Calculated properties

compound; case; theory; remark; LTC at 300 K with the defect modelled as massless and altering only the interatomic force constants [W/mK]
4H-carborundum; Zn interstitial defect (Zn_i), 4H phase, 1 × 10^20 cm^-3 of defects with charge +2, ignoring scattering by free carriers, mean over crystal directions; r2SCAN + T-matrix and Boltzmann transport; "this method missed its lab check on dopants that give free carriers; the defect's scattering is probably a little low"; 274